We ran GGA-PBEsol on tetragonal NbCoNiSi2 (I-4m2, tetragonal) and found that its lowest q = 0 optical phonon frequency ν_opt (minus sign if imaginary) is 156.7 cm⁻¹.
When Hg2Zn5STe6 (R3m) is calculated with r²SCAN, the lowest q = 0 optical phonon frequency ν_opt (minus sign if imaginary) is 14.98 cm⁻¹.
When tetragonal Ta2MoNi (P4/mmm, tetragonal) is calculated with r²SCAN, the lowest q = 0 optical phonon frequency ν_opt (minus sign if imaginary) is 93.79 cm⁻¹.
When tetragonal CdCuOS (P4/nmm, tetragonal) (-0.75% biaxial strain in the (100) plane) is calculated with GGA-PBEsol, the lowest q = 0 optical phonon frequency ν_opt (minus sign if imaginary) is 23.34 cm⁻¹.
We ran MACE-MPA-0 (machine-learned potential) on monoclinic CdHgSeTe (Pm, monoclinic) and found that its lowest q = 0 optical phonon frequency ν_opt (minus sign if imaginary) is 22.21 cm⁻¹.
We ran GGA-PBEsol on KCu3O2 (P2) and found that its lowest q = 0 optical phonon frequency ν_opt (minus sign if imaginary) is 39.43 cm⁻¹.
When rhombohedral Cd3HgZn3S7 (R3m, rhombohedral) is calculated with r²SCAN, the lowest q = 0 optical phonon frequency ν_opt (minus sign if imaginary) is 18.60 cm⁻¹, the κl,avg (300 K) is 2.292 W/(m K), the lattice thermal conductivity perpendicular to the c axis at 300 K is 2.841 W/(m K) and the directionally averaged lattice thermal conductivity at 300 K without isotope scattering is 2.342 W/(m K).
We ran HSE on CdTiSO6 (P312) and found that its lowest q = 0 optical phonon frequency ν_opt (minus sign if imaginary) is 93.76 cm⁻¹.